Task: estimate the r2SCAN+U result for hexagonal VO (P63/mmc, No. 194).
Answer: largest atomic magnetic moment 2.11 μB, μ_0M_s 0.00 T and E(lowest non-FM order) − E(FM) -508 meV per magnetic atom

Q: What does DFT-r2SCAN give for Na2CuAs (P63/mmc)?
A: The net magnetic moment μ is 0.0 μ_B/atom.

Task: estimate the DFT-HSE06 result for Mg3PoSe2 (Cc).
Answer: computed VBM–CBM gap 2.5 eV

Q: What does DFT-HSE06 give for ReTeS (F-43m)?
A: The computed minimum direct band gap is 1.17 eV.

Q: What does DFT-PBE give for cubic Ti3MnN (Pm-3m, No. 221)?
A: The volumetric mass density is 5.12 g/cc, the formation energy ΔEcp relative to the most competing phases is 147 meV atom⁻¹, the cohesive energy per atom is 5.74 eV/atom and the DOS at the Fermi level is 0.72 per eV per atom.

Task: estimate the r2SCAN+U result for rhombohedral SnVF6 (R-3, No. 148).
Answer: computed VBM–CBM gap 1.0 eV

Task: estimate the DFT-r2SCAN result for hexagonal YbCuPb (P63/mmc, No. 194).
Answer: volume per atom 22 Å3/atom

Task: estimate the r2SCAN+D3 result for AsCl5 (I41/amd).
Answer: ΔEf -0.6 eV/atom